First-principles data

Within HSE06 ΔSCF on r2SCAN geometries, a substitutional Sc impurity at the Si site paired with a substitutional N impurity at the C site in 4H-SiC in P63mc (4H polytype, charge 0, on the C site with 4 Si at 1.88 to 1.90 Å and the Si site with 4 C at 1.88 to 1.89 Å, atom: N with 3 Si at 1.83 Å and 1 Sc at 2.11 Å, part of the defect) (remark: such values missed their lab check) is found to have a N 1s binding energy minus that of nitrogen substituting for carbon in charge state +1 of -1.17 eV.

An N atom (in C2H6N; bonded to 2 C, and to In of the surface) of the adsorbed product of the step Hf(NMe2)4 → Hf(NMe2)3* + NMe2* on clean InAs(110) (coverage = 0.64/nm2) was studied in HSE06 ΔSCF on r2SCAN+rVV10 geometries (remark: not checked against measurements; the product may have lower forms), where its N 1s XPS chemical shift vs. N bonded to 2 C and one Hf in gaseous tetrakis(dimethylamido)hafnium equals -1.44 eV.

An N atom (in Cl3H3N2W; bonded to 2 H and N; accepting an H bond from N, donating an H bond to Cl) of the adsorbed product of the step N-WCl4* + N2H4 → N-WCl3(NHNH2)* + HCl (earlier: WCl5 binds at N-H and loses Cl as HCl) on (0001) surface of β-Si3N4 with NH2 and NH coverages of 6.0 and 6.0 nm⁻² (coverage = 0.67/nm2) was studied in HSE06 ΔSCF on r2SCAN+rVV10 geometries (remark: not checked against measurements; the product may have lower forms), where its N 1s core-level shift with respect to N bound to 2 H and another N in gaseous N2H4 equals -2.66 eV.

An N atom (in H3N2; bonded to H and N, and to Ge of the surface) of the adsorbed product of the step N2H4 → NHNH2* + H* (N2H4 dissociates at a bond to H) on bare Ge(100) in the p(2×2) buckled-dimer reconstruction (coverage = 0.78/nm2) was studied in PBEsol ΔSCF on r2SCAN+rVV10 geometries (remark: not checked against measurements; the product may have lower forms), where its N 1s core-level shift with respect to N bound to 2 H and another N in gaseous N2H4 equals -1.91 eV.

Within r2SCAN ΔSCF on r2SCAN+rVV10 geometries, an N atom (bonded to 2 C and Mo, and to Cu of the surface; one of 2 alike) of intact adsorbed Mo(NtBu)2(NMe2)2 on clean (111) surface of copper (coverage = 0.67/nm2) (remark: not checked against measurements) is found to have a core-level N 1s binding-energy shift (relative to N bonded to 2 C and Mo in gaseous Mo(NtBu)2(NMe2)2, after adding the adsorbate-free surface's work function) of 0.36 eV, an initial-state part of the N 1s shift (relative to N bonded to 2 C and Mo in gaseous Mo(NtBu)2(NMe2)2, after adding the adsorbate-free surface's work function) of 2.43 eV and a final-state (screening) part of the N 1s shift (relative to N bonded to 2 C and Mo in gaseous Mo(NtBu)2(NMe2)2, after adding the adsorbate-free surface's work function) of -2.07 eV.

An N atom (in C10H31N5Ta; bonded to H, 2 C and Ta; donating an H bond to O) of reacted Ta(NMe2)5 (turned into C10H31N5Ta (with H from the slab, on O)) on hydroxylated m-ZrO2(-111) at a bridging OH coverage of 4.5 nm⁻² (coverage = 0.75/nm2) was studied in PBEsol ΔSCF on r2SCAN+rVV10 geometries (remark: not checked against measurements; other products may be lower), where its N 1s binding energy shift with respect to N bonded to 2 C and Ta in gaseous pentakis(dimethylamido)tantalum, average of 5 such atoms equals 1.20 eV.

An N atom (in C8H25HfN4; bonded to 2 C and Hf, and to In of the surface) of reacted Hf(NMe2)4 (turned into C8H25HfN4 (with H from the slab, on In and O)) on hydroxylated bixbyite In2O3(111), with 3.4 bridging OH per nm² (coverage 0.56 per nm²) was studied in HSE06 ΔSCF on r2SCAN+rVV10 geometries (remark: not checked against measurements; other products may be lower), where its N 1s XPS chemical shift vs. N bonded to 2 C and one Hf in gaseous tetrakis(dimethylamido)hafnium equals -0.86 eV.

Within HSE06 ΔSCF on r2SCAN+rVV10 geometries, an N atom (in a molecule with no bond to the surface; bonded to C and N; accepting 2 H bonds from O) of intact adsorbed 1,2,4-triazole on hydroxylated α-Al2O3(0001), with 15.3 bridging OH per nm² (coverage 0.73 per nm²) (remark: not checked against measurements) is found to have a core-level N 1s binding-energy shift (relative to N bonded to C and N in gaseous triazole) of -1.41 eV.

Within PBEsol ΔSCF on r2SCAN+rVV10 geometries, an N atom (in H3N2; bonded to H and N, and to 2 Pt of the surface) of the adsorbed product of the step N2H4 → NHNH2* + H* (N2H4 dissociates at a bond to H) on bare Pt(111) (coverage 0.94 per nm²) (remark: not checked against measurements; the program warned about the relaxation's electronic state; the product may have lower forms) is found to have a N 1s binding energy shift with respect to N bound to 2 H and another N in gaseous N2H4 (adsorbate-free surface's work function added) of -0.48 eV.

Within PBEsol ΔSCF on HSE06 geometries, an N atom (bonded to 3 Si at 1.74 to 1.80 Å; 3.4 Å from the defect's centre; 2.5 Å into the amorphous Si3N4 from the interface) at an N vacancy (charge -1; 3.2 Å into the amorphous Si3N4 from the interface) in a stack of Si(001)–Si3N4 interface (remark: atoms' shifts narrowly missed their lab check; one small model of the interface) is found to have a N 1s XPS peak shift toward higher binding energy from the average position inside the amorphous Si3N4 before the defect is introduced of -0.98 eV, a nitrogen 1s chemical shift excluding final-state screening, referred to the average photoemission line inside the amorphous Si3N4 film without the defect of -0.72 eV and a final-state relaxation component of the nitrogen 1s photoemission shift from the average line inside the amorphous Si3N4 before the defect is introduced of -0.26 eV.

A substitutional In impurity at the Ga site paired with a substitutional Be impurity at the Ga site in gallium nitride (GaN) (charge -1, atom: N with 1 Be at 1.78 Å, 2 Ga at 1.92 to 1.93 Å and 1 In at 2.09 Å, 1.8 Å from the defect) was studied in r2SCAN ΔSCF (remark: such values missed their lab check), where its N 1s binding energy shift with respect to the pristine bulk equals -0.98 eV, its N 1s initial-state CLS vs. defect-free bulk equals -0.97 eV and its final-state relaxation contribution to the N 1s BE shift from the perfect-lattice value equals -0.01 eV.

An N atom (bonded to 2 C and Zr) of intact adsorbed ZrCp(NMe2)3 on clean (0001) surface of ruthenium (coverage = 0.99/nm2) was studied in PBEsol ΔSCF on r2SCAN+rVV10 geometries (remark: not checked against measurements; partly dissociated, with a bond stretched by over 18%; the hole is probably overscreened in this small cell; a charge-transfer final state, so the main line may lie higher), where its core-level N 1s binding-energy shift (relative to N bonded to 2 C and Zr in gaseous ZrCp(NMe2)3, a mean over 3 such atoms, after adding the adsorbate-free surface's work function) equals 0.34 eV.

An N atom (in H3N2; bonded to H and N, and to Sn of the surface; accepting 2 H bonds from O) of the adsorbed product of the step OH* + N2H4 → NHNH2* + H2O on rutile SnO2(110) hydroxylated to 4.7 terminal OH and 4.7 bridging OH per nm² (coverage = 0.78/nm2) was studied in HSE06 ΔSCF on r2SCAN+rVV10 geometries (remark: not checked against measurements; the product may have lower forms), where its N 1s core-level shift with respect to N bound to 2 H and another N in gaseous N2H4 equals -1.82 eV.

An N atom (bonded to 1 N at 1.45 Å and 2 Si at 1.69 to 1.73 Å; 2.6 Å from the defect's centre; 5.2 Å into the amorphous Si3N4 from the interface) at interstitial O (charge 0; 2.9 Å into the amorphous Si3N4 from the interface) in a stack of SiO2 with an underlying Si3N4 layer was studied in HSE06 ΔSCF (remark: atoms' shifts narrowly missed their lab check; one small model of the interface; atoms move off their sites), where its N 1s XPS peak shift toward higher binding energy from the average position inside the amorphous Si3N4 before the defect is introduced equals 1.17 eV.

Within all-electron r2SCAN ΔSCF on r2SCAN+rVV10 geometries, an N atom (bonded to 2 C and Si) of gaseous (dimethylamino)silane (SiH3(NMe2)) (single molecule in vacuum) is found to have a N 1s CLS relative to N coordinated to 3 H in an isolated NH3 molecule of -1.19 eV.

Within HSE06 ΔSCF on r2SCAN+rVV10 geometries, an N atom (bonded to 2 C and Si, and to Hf of the surface; one of 2 alike) of intact adsorbed SiH(NMe2)3 on bare monoclinic HfO2(-111) (coverage 0.76 per nm²) (remark: not checked against measurements) is found to have a chemical shift ΔEb of the N 1s core level relative to N with 2 C and one Si as bonded neighbours in an isolated HSi(NMe2)3 molecule of 0.22 eV.

Within RPBE ΔSCF on r2SCAN+rVV10 geometries, an N atom (bonded to 2 C and Hf; one of 2 alike) of intact adsorbed HfCp(NMe2)3 on clean (110) surface of tungsten (coverage = 0.88/nm2) (remark: not checked against measurements; partly dissociated, with a bond stretched by over 18%) is found to have a core-level N 1s binding-energy shift (relative to N bonded to 2 C and Hf in gaseous HfCp(NMe2)3, a mean over 3 such atoms, after adding the adsorbate-free surface's work function) of -0.35 eV.

Within r2SCAN ΔSCF on HSE06 geometries, an N atom (bonded to 3 Si at 1.70 to 1.77 Å; 2.5 Å from the defect's centre; 0.4 Å into the amorphous Si4O5N2 from the interface) at an O vacancy with added NH (charge 0; 0.2 Å into the amorphous Si4O5N2 from the interface) in a stack of Si(001)–Si4O5N2 interface (remark: atoms' shifts narrowly missed their lab check; one small model of the interface) is found to have a N 1s XPS peak shift toward higher binding energy from the average position inside the amorphous Si4O5N2 before the defect is introduced of -0.66 eV.

Within r2SCAN ΔSCF on HSE06 geometries, an N atom (bonded to 2 Si at 1.70 to 1.73 Å and 1 Ga at 1.86 Å; 2.9 Å from the defect's centre; 1.1 Å into the amorphous Si3N4 from the interface at the metal face (0001) of Al0.25Ga0.75N) at an N dangling bond (backed by two Si and one Al) with Se in place of the N (charge 0; 1.4 Å into the amorphous Si3N4 from the interface at the metal face (0001) of Al0.25Ga0.75N) in a stack of Si3N4 on the polar planes of Al0.25Ga0.75N (remark: atoms' shifts narrowly missed their lab check; one small model of the interface) is found to have a defect-induced shift in the N 1s binding energy of the same atom of -0.15 eV.

Within HSE06 ΔSCF on r2SCAN+rVV10 geometries, an N atom (in C9H17N2Zr; bonded to 2 C and Zr, and to Zn of the surface; one of 2 alike) of reacted ZrCp(NMe2)3 (split into C9H17N2Zr (on O and Zn) and C2H6N (on Ga)) on bare amorphous InGaZnO4 (coverage 0.86 per nm²) (remark: not checked against measurements; one small patch, and a learned potential made the glass; other products may be lower) is found to have a nitrogen 1s core-level binding-energy shift relative to gas-phase CpZr(NMe2)3 N bonded to 2 C and Zr, averaged over 3 atoms of 1.96 eV.

Within PBEsol ΔSCF on HSE06 geometries, an N atom (bonded to 3 Si at 1.71 to 1.83 Å; 4.8 Å from the defect's centre; 5.3 Å into the amorphous Si3N4 from the interface at the N face (000-1) of GaN) at an N vacancy (charge -1; 5.1 Å into the amorphous Si3N4 from the interface at the Ga face (0001) of GaN) in a stack of Si3N4 on the polar planes of GaN (remark: atoms' shifts narrowly missed their lab check; one small model of the interface; includes a wider rearrangement of the stack; atoms move off their sites; a lower structure may be missing) is found to have a defect-induced shift in the N 1s binding energy of the same atom of -0.42 eV, a N 1s core-level shift in the initial-state approximation, with respect to the same atom in the absence of the defect of -0.38 eV and a final-state (screening) contribution to the N 1s binding energy shift relative to the same atom in the defect-free structure of -0.04 eV.

Within r2SCAN ΔSCF on r2SCAN+rVV10 geometries, an N atom (in C2H6NZr; bonded to 2 C and Zr) of the adsorbed product of the step O-H* + (O)2Zr(NMe2)2* → (O)3Zr(NMe2)* + HNMe2 (earlier: Zr(NMe2)4 binds at O-H and loses NMe2 as HNMe2, then the grafted group loses NMe2 as HNMe2 to another O-H) on OH-terminated amorphous SiO2 (4.1 OH nm⁻²) (coverage = 0.69/nm2) (remark: not checked against measurements; one small patch, and a learned potential made the glass; the surface is metastable, as it has a lower form; the product may have lower forms) is found to have a N 1s CLS (reference: N coordinated to 2 C and 1 Zr in a free Zr(NMe2)4 molecule) of 1.06 eV, an initial-state effect on the N 1s XPS shift from N bound to 2 C and Zr in the free Zr(NMe2)4 molecule of 1.55 eV and a ΔEFS, final-state part of the N 1s CLS referenced to N bound to 2 C and Zr in gaseous Zr(N(CH3)2)4 of -0.49 eV.

A substitutional C impurity at the N site in h-BN in P63/mmc (at the measured lattice, charge +1, atom: N with 3 B at 1.43 to 1.46 Å, 2.5 Å from the defect) was studied in PBEsol ΔSCF on r2SCAN geometries (remark: such values missed their lab check; less sure, as charge may have moved towards the hole), where its N 1s binding energy shift with respect to the pristine bulk equals 0.56 eV.

Within HSE06 ΔSCF on r2SCAN+rVV10 geometries, an N atom (bonded to 2 C and Zr, and to Ga of the surface; one of 2 alike) of intact adsorbed Zr(NMe2)4 on clean GaAs(110) (coverage = 0.74/nm2) (remark: not checked against measurements) is found to have a N 1s CLS (reference: N coordinated to 2 C and 1 Zr in a free Zr(NMe2)4 molecule) of 0.85 eV.